Calculations on C15H13BrCl2N2O3 in P-1 with r²SCAN+rVV10 yield an electrons per atom (filled shells, C 2p) of 2.7, a band centre from the valence band top (filled shells, C 2p) of -5.18 eV, an electrons per atom (filled shells, H 1s) of 0.7, a band centre from the valence band top (filled shells, H 1s) of -5.86 eV, an electrons per atom (filled shells, O 2p) of 4.7 and a band centre from the valence band top (filled shells, O 2p) of -3.80 eV. Calculations on L21 ScPd$_2$Ga with r2SCAN yield an electrons per atom (filled shells, Ga 4p) of 2.5 and a band centre from the Fermi level (filled shells, Ga 4p) of -3.10 eV. With r2SCAN, we obtain for La$_2$SnO$_2$ in I4/mmm, no. 139 an electrons per atom (filled shells, Sn 5p) of 2.9, a band centre from the Fermi level (filled shells, Sn 5p) of -0.72 eV, an electrons per atom (filled shells, O 2p) of 4.6 and a band centre from the Fermi level (filled shells, O 2p) of -3.86 eV. With r2SCAN, we obtain for K2Mg(SO4)2·6H2O in P21/c an electrons per atom (filled shells, O 2p) of 5.0 and a band centre from the valence band top (filled shells, O 2p) of -2.87 eV. With r2SCAN, we obtain for Y$_2$Zn$_6$In in P$\bar{3}$m1, no. 164 an electrons per atom (filled shells, In 5p) of 3.2 and a band centre from the Fermi level (filled shells, In 5p) of -2.91 eV. With r2SCAN, we obtain for LaIr$_6$Si$_4$ in P$\bar{6}$m2, no. 187 an electrons per atom (filled shells, Si 3p) of 2.7 and a band centre from the Fermi level (filled shells, Si 3p) of -5.02 eV. With r²SCAN+U, we obtain for Sr$_2$Mn$_3$(HPO$_4$)$_2$(PO$_4$)$_2$ in P2$_1$/c, no. 14 an electrons per atom (filled shells, Mn 3d) of 5.2, a band centre from the valence band top (filled shells, Mn 3d) of -2.16 eV, an electrons per atom (filled shells, H 1s) of 0.4, a band centre from the valence band top (filled shells, H 1s) of -9.12 eV, an electrons per atom (filled shells, P 3p) of 1.1 and a band centre from the valence band top (filled shells, P 3p) of -6.26 eV. Calculations on C$_3$H$_{10}$N$_2$O$_3$ in P2$_1$/c, no. 14 with r²SCAN+rVV10 yield an electrons per atom (filled shells, N 2p) of 3.9 and a band centre from the valence band top (filled shells, N 2p) of -5.83 eV. With r2SCAN, we obtain for YMg$_2$Pt in Cmcm, no. 63 an electrons per atom (filled shells, Y 4d) of 2.4, a band centre from the Fermi level (filled shells, Y 4d) of -2.09 eV, an electrons per atom (filled shells, Pt 5d) of 9.3 and a band centre from the Fermi level (filled shells, Pt 5d) of -3.57 eV. Calculations on Ti$_3$NbSn$_2$N$_2$ in P3m1, no. 156 with r2SCAN yield an electrons per atom (filled shells, Sn 5p) of 2.8, a band centre from the Fermi level (filled shells, Sn 5p) of -3.75 eV, an electrons per atom (filled shells, N 2p) of 4.1 and a band centre from the Fermi level (filled shells, N 2p) of -5.82 eV. With r2SCAN, we obtain for Y6Ru5Pd in Immm an electrons per atom (filled shells, Y 4d) of 2.0, a band centre from the Fermi level (filled shells, Y 4d) of -1.89 eV, an electrons per atom (filled shells, Ru 4d) of 7.5, a band centre from the Fermi level (filled shells, Ru 4d) of -1.47 eV, an electrons per atom (filled shells, Pd 4d) of 9.3 and a band centre from the Fermi level (filled shells, Pd 4d) of -3.34 eV. With r2SCAN, we obtain for V$_{12}$ZnSn$_3$ in Pmmm, no. 47 an electrons per atom (filled shells, Sn 5p) of 3.3 and a band centre from the Fermi level (filled shells, Sn 5p) of -3.46 eV. Calculations on Y$_2$NiIr$_4$Ge$_3$ in P$\bar{4}$m2, no. 115 with r2SCAN yield an electrons per atom (filled shells, Y 4d) of 2.0, a band centre from the Fermi level (filled shells, Y 4d) of -2.91 eV, an electrons per atom (filled shells, Ni 3d) of 8.8, a band centre from the Fermi level (filled shells, Ni 3d) of -1.90 eV, an electrons per atom (filled shells, Ir 5d) of 8.1 and a band centre from the Fermi level (filled shells, Ir 5d) of -3.16 eV. With r²SCAN+U+rVV10, we obtain for CsNiRuBr$_6$ in P312, no. 149 an electrons per atom (filled shells, Br 4p) of 5.4 and a band centre from the valence band top (filled shells, Br 4p) of -2.86 eV. With r2SCAN, we obtain for YAgAu2 in Pmmn an electrons per atom (filled shells, Y 4d) of 2.2, a band centre from the Fermi level (filled shells, Y 4d) of -2.94 eV, an electrons per atom (filled shells, Ag 4d) of 9.8, a band centre from the Fermi level (filled shells, Ag 4d) of -4.86 eV, an electrons per atom (filled shells, Au 5d) of 9.7 and a band centre from the Fermi level (filled shells, Au 5d) of -4.70 eV. Calculations on Ba2PdPt3Sb4 in P-4m2 with r2SCAN yield an electrons per atom (filled shells, Ba 5p) of 6.0, a band centre from the Fermi level (filled shells, Ba 5p) of -13.47 eV, an electrons per atom (filled shells, Pd 4d) of 9.4, a band centre from the Fermi level (filled shells, Pd 4d) of -2.93 eV, an electrons per atom (filled shells, Pt 5d) of 9.2 and a band centre from the Fermi level (filled shells, Pt 5d) of -3.44 eV. With r2SCAN, we obtain for Zr$_2$Cr$_4$Zn$_3$C$_3$ in C2/c, no. 15 an electrons per atom (filled shells, Zr 4d) of 3.1, a band centre from the Fermi level (filled shells, Zr 4d) of -2.78 eV, an electrons per atom (filled shells, Cr 3d) of 5.1, a band centre from the Fermi level (filled shells, Cr 3d) of -2.33 eV, an electrons per atom (filled shells, Zn 3d) of 9.9 and a band centre from the Fermi level (filled shells, Zn 3d) of -7.14 eV. Calculations on CsYbInSe$_3$ in Cmcm, no. 63 with r²SCAN+rVV10 yield an electrons per atom (filled shells, Cs 5p) of 6.0, a band centre from the Fermi level (filled shells, Cs 5p) of -10.08 eV, an electrons per atom (filled shells, Yb 5d) of 1.6, an electrons per atom (filled shells, Yb 4f) of 13.8, a band centre from the Fermi level (filled shells, Yb 4f) of -0.30 eV and an electrons per atom (filled shells, In 5s) of 1.0. Calculations on AgFe(CO3)2 in R-3 with r²SCAN+U yield an electrons per atom (filled shells, O 2p) of 4.8 and a band centre from the valence band top (filled shells, O 2p) of -4.44 eV. With r2SCAN, we obtain for Fe$_2$Co$_5$Si in Pbam, no. 55 an electrons per atom (filled shells, Fe 3d) of 6.7, a band centre from the Fermi level (filled shells, Fe 3d) of -3.22 eV, an electrons per atom (filled shells, Co 3d) of 7.8, a band centre from the Fermi level (filled shells, Co 3d) of -2.48 eV, an electrons per atom (filled shells, Si 3p) of 3.2 and a band centre from the Fermi level (filled shells, Si 3p) of -4.90 eV. Calculations on Pd$_7$Pt in Fm$\bar{3}$m, no. 225 with r2SCAN yield an electrons per atom (filled shells, Pd 4d) of 9.2, a band centre from the Fermi level (filled shells, Pd 4d) of -2.63 eV, an electrons per atom (filled shells, Pt 5d) of 8.9 and a band centre from the Fermi level (filled shells, Pt 5d) of -3.00 eV. With r²SCAN+U, we obtain for Rb$_2$NaUI$_6$ in P2$_1$/c, no. 14 an electrons per atom (filled shells, Rb 4p) of 6.0, a band centre from the valence band top (filled shells, Rb 4p) of -11.16 eV, an electrons per atom (filled shells, U 6d) of 1.8, an electrons per atom (filled shells, U 5f) of 3.2, a band centre from the valence band top (filled shells, U 5f) of -0.10 eV and an electrons per atom (filled shells, I 5p) of 5.5. With r2SCAN, we obtain for Pd$_5$Bi$_6$ in Immm, no. 71 an electrons per atom (filled shells, Pd 4d) of 9.4, a band centre from the Fermi level (filled shells, Pd 4d) of -2.84 eV, an electrons per atom (filled shells, Bi 6s) of 1.9, a band centre from the Fermi level (filled shells, Bi 6s) of -10.76 eV, an electrons per atom (filled shells, Bi 6p) of 3.0 and a band centre from the Fermi level (filled shells, Bi 6p) of -3.35 eV. Calculations on SrNi$_2$Ir in Pmmn, no. 59 with r2SCAN yield an electrons per atom (filled shells, Ni 3d) of 8.9, a band centre from the Fermi level (filled shells, Ni 3d) of -1.89 eV, an electrons per atom (filled shells, Ir 5d) of 8.2 and a band centre from the Fermi level (filled shells, Ir 5d) of -2.92 eV.